- GeNiO4Zn [#63]: HSE06 max. abs. magnetic moment per Ni atom (within atomic spheres) 1.73 μ_B
- Cu3Pd2Y2 [#12]: r2SCAN N(EF) 0.49 per eV per atom
- AcNiPuO6 [P312]: HSE06 calculated band-gap energy 2.69 eV
- Ge2Pd4Sr3 [#12]: r2SCAN Pd 4d orbital occupancy per atom 9.5, barycentre of the filled part of the Pd 4d band referenced to the Fermi energy -3.04 eV, Ge 4s orbital occupancy per atom 1.6, barycentre of the filled part of the Ge 4s band referenced to the Fermi energy -8.66 eV, Ge 4p orbital occupancy per atom 3.3, barycentre of the filled part of the Ge 4p band referenced to the Fermi energy -2.75 eV
- C6H24F2N12O10P2 [#1]: r2SCAN+rVV10 me* 14.00 m_e
- BiBr4Gd3O4 [#38]: r2SCAN+rVV10 DOS effective mass m*_DOS (holes) 5.7 m_e, NV (300 K) 3.4e+20 per cm³, ΔE to next VB (same spin) 0.01 eV
- Al8Li2Ni [#123]: r2SCAN reflectivity (450 nm) 70 %, reflectivity (550 nm) 70 %, reflectivity (633 nm) 73 %, reflectivity (650 nm) 73 %
- AlO6TaV [#102]: r2SCAN+U conduction-band density-of-states effective mass 19 m_e, conduction-band effective DOS at room temperature 2e+21 per cm³, energy difference from the first conduction band to the next with the same spin 0.09 eV, effective mass of holes 6.0 m_e, DOS effective mass m*_DOS (holes) 12 m_e, NV (300 K) 9.8e+20 per cm³